First-principles data

When zinc-blende SiGe (110) in F4̄3m (15.8 Å film with H-terminated surfaces) is calculated with PBE, the electron affinity is 3.5 eV.

Experimentally, InAs (phase not stated) has an electron affinity of 4.9 eV (vacuum-cleaved surface). We ran PBEsol on WZ indium(III) arsenide (101̄0) (film thickness 7.5 Å) and found that its electron affinity is 4.1 eV.

When the (100) surface plane of CsPbBr₃ (cesium lead tribromide) in I4/mcm (film thickness 15.9 Å) is calculated with LDA, the electron affinity is 3.9 eV.

When a 2D sheet of Sc₂BiSbSe₄Te₂ in Cm (1 layer thick) is calculated with HSE06 (remark: doubtful), the electron affinity is 3.0 eV.

When the (11-20) surface of BaCaF4 in R-3m (10.3 Å film) is calculated with PW91, the electron affinity is 1.0 eV.

When a neutral vacancy on the Te sublattice (6-fold site) in a sheet of Sc₂SeTe₂ (calculated in a cell of 35 atoms) is calculated with PBE (remark: doubtful), the electron affinity is 4.7 eV.

When the (100) surface of Pb6S3SeTe2 in C2/m (13.2 Å film) is calculated with PBE, the electron affinity is 3.7 eV.

We ran PBE on CdSb₄ (001) in P2₁/c (film thickness 4.5 Å) and found that its electron affinity is 3.7 eV.